Within transition-state theory on optB88-vdW//r2SCAN+rVV10 (no better than guessing on published processes), the initial uptake of tricarbonyl(trimethylenemethane)ruthenium after the inhibitor trimethoxy(propyl)silane (100 Pa; a layer with a one-molecule gap in each cell wherever it stays) on Ru(0001) (bare) vs. AlN(0001) (top Al sites: 3/4 NH2, 1/4 NH3) (at 10 Pa precursor) (remark: r2SCAN+rVV10 missed its lab check on sticking probabilities; first steps on ideal surfaces, not a film's selectivity; this approach missed its lab check on selectivity; uptake on AlN may be too low; uptake on Ru(0001) may be too high) is found to have a log10 of the uptake rate on Ru(0001) over that on AlN (150 °C) of 16.9, a log10 of the uptake rate on Ru(0001) over that on AlN (250 °C) of 14.4 and a log10 of the uptake rate on Ru(0001) over that on AlN (350 °C) of 12.6. Within r2SCAN+rVV10, a short-circuited W(110)/HfO2(100)/W(110) capacitor with a tetragonal (P42/nmc) film (8 cation planes thick, clamped to the polar phase's lattice, pseudocubic indices, fourfold axis in the plane along the polar phase's long axis, bcc W strained to fit the film, abrupt single-domain model) (remark: not checked against measurements) is found to have an out-of-plane zero-field polarization of the structure in the film's middle (counted from cubic fluorite) of 0.1 μC/cm², an electric displacement field in the film's middle of 0.0 μC/cm² and an out-of-plane strain in the film's middle (relative to the bulk at the same in-plane lattice) of 0.1 %. electron-attachment-induced NH2 loss from gas-phase La(NH2)3 giving La(NH2)2⁻ was studied in r2SCAN-D4//ωB97X-D3(BJ) (remark: not checked against measurements), where its thermochemical threshold energy at 0 K equals 3.38 eV. Within PBEsol on HSE06 geometries, a substitutional Sb impurity at the Si site in sinoite (Si2N2O) (charge 0, spin 1/2, about C1 symmetry, nucleus: Si with 1 O at 1.64 Å and 3 N at 1.71 to 1.73 Å, 3.09 Å from the atom with the most spin) (remark: the isotropic part lacks core polarization) is found to have an isotropic ²⁹Si hyperfine coupling a of 8.58 MHz and an axial ²⁹Si hyperfine coupling b (A∥ = a + 2b) of -0.98 MHz. the reaction SiH3OH* → SiH3* + OH* on Mo(110) was studied in r2SCAN+rVV10//rev-vdW-DF2 (remark: the same calculation in rev-vdW-DF2 missed its lab check; it probably has a faster way to split), where its activation barrier from the adsorbed reactant equals 0.70 eV and its energy of the transition state relative to the gas-phase reactant equals -2.23 eV. dissociative attachment (e + SiI → Si + I⁻, gas phase) was studied in CCSD(T)//ωB97X-D3(BJ) (remark: not checked against measurements), where its thermochemical threshold energy at 0 K equals 0.01 eV. A surface Ge atom (bonded to Si and 3 Ge; 2.7 Å below the surface's top heavy atom; one of 3 alike) of Si0.5Ge0.5(100) surface with OH bound to the Si atom and H to the Ge atom of each dimer, on alternating sides of the row was studied in PBEsol ΔSCF on r2SCAN+rVV10 geometries (remark: one random arrangement of the alloy; a 3p hole stands in for the 3d one), where its core-level Ge 3d5/2 binding energy (from the vacuum level, calibrated to one measured line) equals 33.33 eV and its core-level Ge 3d5/2 binding-energy shift (relative to the substrate's own line) equals -0.04 eV. Within HSE06 on r2SCAN geometries, an O atom (bonded to 3 In; 2.67 Å from the defect) at interstitial H (charge -1; as a hydroxyl; nearest metals Ga at 2.4 Å, In at 2.7 Å, In at 2.7 Å, In at 2.8 Å and In at 2.8 Å) in amorphous In-Ga-Zn-O (In:Ga:Zn = 2:1:1) (remark: such values missed their lab check; a learned potential made the glass; metals trap two of the electrons, and in HSE06 such forms are almost never as stable as charge +1) is found to have a quadrupole coupling C_Q of ¹⁷O of 4.88 MHz. Within GGA-PBEsol, rock-salt YSe in No. 225 (structure optimized with r2SCAN) (remark: the lattice has imaginary phonons at 295 K in one or more functionals) is found to have a product ρλ of resistivity and mean free path (constant mean free path) of 10.7 ×10⁻¹⁶ Ω m². The etch step (*Ge)2(*GeH)GeH + H2O(g) + H2O(g) → (*Ge)2(*GeH)Ge(OH) + H2(g) + H2O(g) (H2O replacing H, with a second H2O as the proton's relay) on Ge(100)-(2×1):H with one H per dimer atom (simulation box with 1.28 nm² in-plane area) was studied in RPBE//r2SCAN+rVV10 (remark: not checked against measurements), where its co-adsorption energy of both molecules before reaction (negative if bound) equals 0.09 eV, its reaction energy (from the separated reactants to the separated products) equals 0.10 eV, its reaction energy (from the separated reactants to the adsorbed products, before desorption) equals 0.08 eV and its desorption energy of both gaseous products equals 0.02 eV. A substitutional P impurity at the N site in AlN (defect charge +1, spin moment 1 μB, 1×10²⁰ defects per cm³, phonon-electron scattering not included) was studied in HSE06 (partly with r2SCAN force constants) + T-matrix and Boltzmann transport (remark: the same calculation in r2SCAN missed its lab check on dopants that give free carriers; the defect's scattering is probably a little low; leaves out scattering by the defect's spin or reorientation), where its lattice thermal conductivity at 300 K (perpendicular to c) equals 128 W/(m K) and its lattice thermal conductivity at 300 K (along c) equals 120 W/(m K). electron-attachment-induced OH loss from gas-phase V(OH)2 giving V(OH)⁻ was studied in r2SCAN-D4//ωB97X-D3(BJ) (remark: not checked against measurements), where its thermochemical threshold energy at 0 K equals 4.54 eV. perovskite CaHfO3 ((001) film at 0% biaxial strain, space group Pnma) was studied in r2SCAN+rVV10 (remark: not checked against measurements; functionals give different space groups), where its strain energy relative to the stress-free cell equals 0.1 meV per formula unit and its mean in-plane stress (positive if tensile) equals 0.1 GPa. Within r²SCAN, the W solute–vacancy exchange jump into a neighboring Cu site of Cu in No. 225 (jump distance 2.53 Å, fractional displacement (0, 0.5, 0.5)) (remark: not checked against measurements) is found to have an energy barrier of 0.86 eV. the reactant complex of the gas-phase protolysis AlCl3 + H2O2 → Al(OOH)Cl2 + HCl (singlet) was studied in ωB97M-V//ωB97X-D3(BJ) (remark: not checked against measurements), where its enthalpy at 298 K relative to the separated reactants equals -103.6 kJ/mol. An O atom (bonded to 2 In and 2 Zn; 2.73 Å from the defect) at an O vacancy holding one H (charge -1; as H on metal; the missing O was bonded to 1 In, 1 Ga and 1 Zn; nearest metals Ga at 2.0 Å, In at 2.1 Å, Zn at 2.4 Å, In at 3.2 Å and Zn at 3.5 Å) in amorphous In-Ga-Zn-O (In:Ga:Zn = 1:1:4) was studied in r²SCAN (remark: such values missed their lab check; a learned potential made the glass; it may ionize in a larger cell; metals trap two of the electrons, and in HSE06 such forms are almost never as stable as charge +1), where its quadrupole coupling C_Q of ¹⁷O equals 3.60 MHz and its field-gradient asymmetry η equals 0.57. Within HSE06 on r2SCAN geometries, an H atom (of a hydroxyl; nearest O at 0.969 and 2.25 Å; its O has In at 2.16 Å (which has 6 O), In at 2.25 Å (6 O), Zn at 2.26 Å (5 O), Zn at 2.45 Å (5 O)) at interstitial H (charge +1; as a hydroxyl; nearest metals In at 2.5 Å, Zn at 2.5 Å, Zn at 2.7 Å, Zn at 2.7 Å and In at 2.7 Å) in InGaZnO4 (amorphous, quench rate = 270 K/ps) (remark: such values missed their lab check, which had only other elements; a learned potential made the glass) is found to have a quadrupole coupling C_Q of ²H of 0.291 MHz and a field-gradient asymmetry η of 0.03. gaseous MoOClBr⁻ (doublet, anion of: bromochlorooxomolybdenum) was studied in ωB97X-D3(BJ), where its harmonic wavenumber (mode 1 of 6 in ascending order) equals 78 cm-1, its harmonic wavenumber (mode 2 of 6 in ascending order) equals 131 cm-1, its harmonic wavenumber (mode 3 of 6 in ascending order) equals 176 cm-1, its harmonic wavenumber (mode 4 of 6 in ascending order) equals 254 cm-1, its harmonic wavenumber (mode 5 of 6 in ascending order) equals 360 cm-1 and its harmonic wavenumber (mode 6 of 6 in ascending order) equals 1064 cm-1. Within RPBE//rev-vdW-DF2, CH2CH* → C2H2* + H* on Pt(111) is found to have an activation barrier from the adsorbed reactant of 0.89 eV. Within GGA-PBEsol, Lu3Os in No. 62 (r²SCAN geometry, c < a < b setting) is found to have a mean Fermi velocity of 2.69 ×10⁵ m/s. Ga migration by the vacancy mechanism in theta-Al2O3 in C2/m (path: the lowest for long-range travel along one line, on Al's site, paired with a vacancy of Al, charge -3) was studied in r²SCAN (remark: a rival form or path lies close; not checked against measurements), where its migration barrier at a hydrostatic volume change of -1.5% equals 2.524 eV, its migration barrier at a hydrostatic volume change of +1.5% equals 2.559 eV, its migration barrier at -2% biaxial strain in the (001) plane equals 2.598 eV, its migration barrier at +2% biaxial strain in the (001) plane equals 2.416 eV, its migration barrier at -1% strain under uniaxial stress along [100] equals 2.498 eV and its migration barrier at +1% strain under uniaxial stress along [100] equals 2.580 eV. Within PBEsol ΔSCF on r2SCAN geometries, a substitutional Bi impurity at the Hf site in monoclinic HfO2 (charge -1, atom: Hf with 7 O at 1.99 to 2.25 Å, 3.9 Å from the defect) (remark: such values missed their lab check, which had only other elements; the frozen core may make Hf's shifts 10 to 20% too large) is found to have a core-level Hf 4f binding-energy shift (relative to the perfect crystal) of -0.30 eV. Within r²SCAN, an In atom (bonded to 6 O; to 5 O without the defect; 3.27 Å from the defect) at interstitial H (charge -1; as H on metal; nearest metals Ga at 1.6 Å, Zn at 2.1 Å, In at 3.1 Å, Zn at 3.2 Å and In at 3.3 Å) in amorphous In-Ga-Zn-O (In:Ga:Zn = 3:1:2) (remark: such values missed their lab check, which had only other elements; a learned potential made the glass; usually not the lowest form at this charge; includes a lasting rearrangement of the glass) is found to have a quadrupole coupling C_Q of ¹¹⁵In of -165 MHz and a field-gradient asymmetry η of 0.72. Within PBE0-D3(BJ) on r2SCAN+rVV10 geometries, the reaction Si-F + H2O → Si-OH + HF of one molecule with one Si-F bond in fluorine-doped silicate glass (SiOF) with 7 at% F (Si36F8O68 supercell) (lowest value found among bonds of this type) (remark: barely checked against measurements; the glass is a bond-switching model; probably about 0.2 eV too low, to judge by coupled cluster on molecules) is found to have a transition-state energy (relative to the free gas and the empty glass) of 0.78 eV.